Calculated properties

With r²SCAN+SOC, we obtain for rhombohedral Sc₆UO₁₂ (#148) an E_g (r2SCAN+SOC) of 2.01 eV.
With r²SCAN+SOC, we obtain for monoclinic Sr₆Bi₃Sb (#14) an E_g (r2SCAN+SOC) of 0.57 eV.
Calculations on C12H9BrN2O (P-1) with r²SCAN+SOC yield an E_g (r2SCAN+SOC) of 2.79 eV.
Calculations on trigonal KPbGaF₆ (#149) with r²SCAN+SOC yield an E_g (r2SCAN+SOC) of 4.46 eV.